First-principles data

initially bare GaAs(110), then modified (added Cl: 1.5 per nm²), recoil ejection of GaCl from the surface, kick along the outward normal to the group GaCl as a whole, which has 3 Ga-As bonds to the surface and whose Ga lies 1.79 Å below the highest atom, 1.35 nm² cell at 0 K, one trajectory after a recoil of 5.022 eV / r2SCAN molecular dynamics / strongest force attracting the GaCl species back towards the surface 2.37 eV/Å / outward normal displacement Δz of GaCl at the force maximum 1.19 angstrom / GaCl exit angle relative to the normal as it clears the surface 61 ° / parallel kinetic energy E_∥ of GaCl on clearing the surface 0.23 eV / E_kin (rot. + vib.) of the outgoing GaCl as it escapes the surface 0.13 eV / slab KE as the GaCl fragment clears the surface 0.70 eV